We ran HSE06 (partly with r2SCAN force constants) + T-matrix and Boltzmann transport on a vanadium-for-silicon substitution in 4H-SiC (polytype 4H, cubic (k) Si site, charge state +1, N$_{def}$ = 1E20 cm^-3, direction-averaged, carrier scattering of phonons omitted) (remark: the same calculation in r2SCAN missed its lab check on dopants that give free carriers; the defect's scattering is probably a little low; from a small supercell, whose images affect the defect strongly) and found that its lattice thermal conductivity at 300 K with defect scattering from force-constant changes only is 345 W/m-K.